[SCAN] BaCaCu4Si4 (Cmmm): D(E) averaged from about 0.2 eV below to about 0.2 eV above E_F = 0.359 states/eV per atom
[DFT-PBEsol] Au1 Ba2 Cu1 (P6₃/mmc), -0.75% uniaxial strain along [1-100]: D(E) averaged from about 0.2 eV below to about 0.2 eV above E_F = 0.659 states/eV per atom, E_strain = 0.253 meV atom⁻¹, uniaxial tensile stress (negative in compression) = -0.288 GPa